r2SCAN+rVV10 predicts that an unsupported (010) nanosheet comprising 6 cationic layers of orthorhombic Pbcn-ZrO2 (indexing cell 5.0 Å × 5.6 Å × 5.2 Å, H2O uptake of 2 per 26 Å² per side) (remark: the same calculation in HSE06 missed its lab check; the Pbcn crystal isn't quite a minimum; it may have no barrier to the lower form; sensitive to the arrangement of H; only metastable; the k-mesh can miss a band edge) has an ionisation energy (from the bulk band edge, mean of both faces) of 6.29 eV.

one-shot HSE06 on r2SCAN+rVV10 orbitals and geometries gives an unsupported (-111) nanosheet comprising 6 cationic layers of m-ZrO2 (P21/c) (no adsorbates, 1 Y substituting for Zr and 1 H_i per 44 Å² supercell, dopants in the outermost cation plane) (remark: not checked against measurements; the k-mesh can miss a band edge) an ionisation energy (face near the dopants) of 6.75 eV, an ionisation energy (far face) of 7.59 eV, an electron affinity (face near the dopants) of 1.68 eV, an electron affinity (far face) of 2.52 eV and a calculated band gap (counting any surface states) of 5.07 eV.

one-shot HSE06 on r2SCAN+rVV10 orbitals and geometries predicts that a free-standing (001) film of 2 cation layers cut from tetragonal (P42/nmc) HfO2 (indexed on a 3.6 × 3.6 × 5.2 Å cell, with 2 H2O taken up on each face per 25 Å² cell) (remark: this method missed its lab check; it may have no barrier to the lower form; sensitive to the arrangement of H; only metastable; the k-mesh can miss a band edge) has an ionisation energy (from the bulk band edge, face with the higher vacuum level) of 6.60 eV and an ionisation energy (from the bulk band edge, face with the lower vacuum level) of 6.11 eV.

one-shot HSE06 on r2SCAN+rVV10 orbitals and geometries gives an unsupported (100) nanosheet comprising 6 cationic layers of m-Hf0.5Zr0.5O2 (P21/c) (interleaved Hf and Zr planes, each face modified by 1 replacement(s) of one O with 2 F per 27 Å² cell) (remark: this method missed its lab check; the k-mesh can miss a band edge) an ionisation energy (from the bulk band edge, mean of both faces) of 9.77 eV.

one-shot HSE06 on r2SCAN+rVV10 orbitals and geometries gives an unsupported (001) nanosheet comprising 6 cationic layers of m-ZrO2 (P21/c) (2×1 cell, bare, 2 La on Zr sites and 1 O vacancy per 54 Å² cell, dopants in the middle layers) (remark: not checked against measurements; the doped film is only metastable; the k-mesh can miss a band edge) an ionisation energy (face with the higher vacuum level) of 8.90 eV, an ionisation energy (face with the lower vacuum level) of 8.53 eV, an electron affinity (face with the higher vacuum level) of 3.73 eV, an electron affinity (face with the lower vacuum level) of 3.36 eV and a calculated band gap (counting any surface states) of 5.17 eV.

one-shot HSE06 on r2SCAN+rVV10 orbitals and geometries gives a free-standing (-111) film of 6 cation layers cut from monoclinic (P21/c) ZrO2 (bare, doped with 2 Nd for Zr and 1 O vacancy per 44 Å² cell, dopants in the outermost cation layer) (remark: not checked against measurements; the k-mesh can miss a band edge; 4f levels left out) an ionisation energy (face near the dopants) of 6.31 eV, an ionisation energy (far face) of 7.60 eV, an electron affinity (face near the dopants) of 1.36 eV, an electron affinity (far face) of 2.64 eV and a calculated band gap (counting any surface states) of 4.95 eV.

one-shot HSE06 on r2SCAN+rVV10 orbitals and geometries gives free-standing TiO2(100) (α-PbO2-type parent phase, Pbcn, No. 60, thickness of 6 cation layers) (indexing cell 4.5 Å × 5.5 Å × 4.9 Å, H2O uptake of 3 per 27 Å² per side) (remark: not checked against measurements; some molecules are loosely bound and turn easily; sensitive to the arrangement of H; the k-mesh can miss a band edge) an ionisation energy (mean of both faces) of 8.08 eV.

r2SCAN+rVV10 gives a free-standing (10-10) film of 6 cation layers cut from wurtzite (P63mc) GaN (2×1 cell, bare, doped with 1 Al for Ga per 33 Å² cell, dopants in the outermost cation layer) (remark: not checked against measurements; the k-mesh can miss a band edge) an ionisation energy (face near the dopants) of 5.84 eV, an ionisation energy (far face) of 5.93 eV, an electron affinity (face near the dopants) of 3.82 eV, an electron affinity (far face) of 3.92 eV and a calculated band gap (counting any surface states) of 2.01 eV.

one-shot HSE06 on r2SCAN+rVV10 orbitals and geometries gives a free-standing (001) film of 6 cation layers cut from polar orthorhombic (Pca21) HfO2 (polar axis c, 1×2 cell, with 2 × (OH⁻ added on the positive face and H⁺ added on the negative face), doped with 2 Sm for Hf and 1 O vacancy per 52 Å² cell, dopants in the outermost cation layer at the polarization's negative face) (remark: not checked against measurements; sensitive to the arrangement of H; the k-mesh can miss a band edge; 4f levels left out) an ionisation energy (polarization's negative face) of 7.32 eV and an electron affinity (polarization's negative face) of 1.81 eV.

one-shot HSE06 on r2SCAN+rVV10 orbitals and geometries predicts that an unsupported (-111) nanosheet comprising 6 cationic layers of m-ZrO2 (P21/c) (bare slab, 1 Ca_Zr + 1 V_O per 44 Å² cell, Ca in the topmost cation layer) (remark: not checked against measurements; the k-mesh can miss a band edge) has an ionisation energy (face near the dopants) of 6.76 eV, an ionisation energy (far face) of 7.59 eV, an electron affinity (face near the dopants) of 1.68 eV, an electron affinity (far face) of 2.51 eV and a calculated band gap (counting any surface states) of 5.08 eV.

HSE06 on r2SCAN+rVV10 geometries gives a substrate-free film with 6 layers of cations cut parallel to (001) from a theta-phase Al2O3 crystal (C2/m) (Miller indices referred to a 11.8 × 2.9 × 5.6 Å cell, under -2% biaxial strain, clean surfaces) (remark: not checked against measurements; the k-mesh can miss a band edge) an ionisation energy (mean of both faces) of 9.58 eV and an electron affinity (mean of both faces) of 4.50 eV.

one-shot HSE06 on r2SCAN+rVV10 orbitals and geometries gives a free-standing (100) film of 6 cation layers cut from polar orthorhombic (Pca21) Hf0.5Zr0.5O2 (polar axis c, Hf and Zr in alternate planes, 1×2 cell, bare, doped with 2 Dy for Hf and 1 O vacancy per 51 Å² cell, dopants in the second cation layer at the face with the lower vacuum level before doping) (remark: not checked against measurements; the doped film is only metastable; the k-mesh can miss a band edge; 4f levels left out) an ionisation energy (face with the higher vacuum level before doping) of 8.36 eV, an ionisation energy (face with the lower vacuum level before doping) of 7.79 eV, an electron affinity (face with the higher vacuum level before doping) of 3.47 eV, an electron affinity (face with the lower vacuum level before doping) of 2.90 eV and a calculated band gap (counting any surface states) of 4.89 eV.